* SnGaSr$_{2}$S$_{5}$ [Cmc2$_{1}$, no. 36]: r2SCAN C$_{44}$ 20.3 GPa, C$_{55}$ 37.4 GPa, C$_{66}$ 31.1 GPa
* Pt$_{2}$CoTi [P4/mmm, no. 123]: r2SCAN C$_{11}$ 343 GPa, C$_{12}$ 182 GPa, C$_{13}$ 157 GPa, C$_{33}$ 376 GPa, C$_{44}$ 137 GPa, C$_{66}$ 193 GPa
* Pd$_{12}$Ti$_{3}$Sc [P4/mmm, no. 123]: r2SCAN C$_{11}$ 279 GPa, C$_{12}$ 143 GPa, C$_{13}$ 143 GPa, C$_{33}$ 276 GPa, C$_{44}$ 113 GPa, C$_{66}$ 115 GPa
* C$_{28}$H$_{22}$Cd$_{3}$O$_{20}$P$_{4}$ [P$\bar{1}$, no. 2]: r²SCAN+rVV10 C$_{11}$ 34.5 GPa, C$_{12}$ 16.9 GPa, C$_{13}$ 13.6 GPa, C$_{22}$ 43.2 GPa, C$_{23}$ 30.8 GPa, C$_{33}$ 129 GPa
* GaMn$_{3}$Li$_{2}$O$_{8}$ [C2/m, no. 12]: r²SCAN+U C$_{44}$ 55.6 GPa, C$_{55}$ 62.6 GPa, C$_{66}$ 83.6 GPa, C$_{15}$ -15.0 GPa, C$_{25}$ 14.4 GPa, C$_{35}$ -3.9 GPa
* ZnMgLa$_{2}$ [P4/mmm, no. 123]: r2SCAN C$_{11}$ 80.6 GPa, C$_{12}$ 6.1 GPa, C$_{13}$ 32.6 GPa, C$_{33}$ 56.5 GPa, C$_{44}$ 37.5 GPa, C$_{66}$ 9.4 GPa
* copper(II) diselenite [C2/c, no. 15]: r²SCAN+rVV10 C$_{44}$ 20.4 GPa, C$_{55}$ 21.8 GPa, C$_{66}$ 23.8 GPa, C$_{15}$ 2.1 GPa, C$_{25}$ -15.6 GPa, C$_{35}$ -4.0 GPa
* Sc$_{4}$SbPTe$_{2}$ [P2/m, no. 10]: r2SCAN C$_{44}$ 58.5 GPa, C$_{55}$ 53.7 GPa, C$_{66}$ 48.5 GPa, C$_{15}$ -12.8 GPa, C$_{25}$ 15.7 GPa, C$_{35}$ 0.6 GPa